Computed values

InSiTe3 (space group P-31m) (-1.6% uniaxial strain along [1-100]) was studied in HSE06+D3, where its computed electronic band gap equals 1.01 eV.